Simulation summary

the product complex of the gas-phase ligand exchange RuO(CH3)2F2 + Al(CH3)3 → RuO(CH3)3F + Al(CH3)2F, singlet; ωB97X-D3(BJ); Al-F distance (bond that the reaction forms): 1.76 Å; Al-F Mayer bond order (bond that the reaction forms): 0.71